Calculated properties

Q: What does r2SCAN+rVV10 give for EtOH adsorbed on Ru(0001), with a quarter layer of O in hcp hollows (2×2) (adsorbed without dissociation, 0.99/nm²)?
A: The shortest O_ads–Ru_surf bond distance is 2.21 Å, the shortest H···O hydrogen-bond distance in O-H···O, adsorbate as donor is 2.20 Å, the largest C-O bond length change, adsorbed minus free molecule is 0.027 Å and the largest O-H bond length change, adsorbed minus free molecule is 0.010 Å.